DFT (r2SCAN) run on NiY2S [Cmcm, orthorhombic] finished: calculated band gap = 0.00 eV
the study of a defect in HSE06 (on r2SCAN+rVV10's structures) run on tetragonal zirconium oxysulfide [P4/nmm, tetragonal], point defect V_O finished: distance of the anion vacancy's deepest level from a band edge, by HSE06 = 0.76 eV, defect's donor level by HSE06, below the conduction-band bottom = 0.51 eV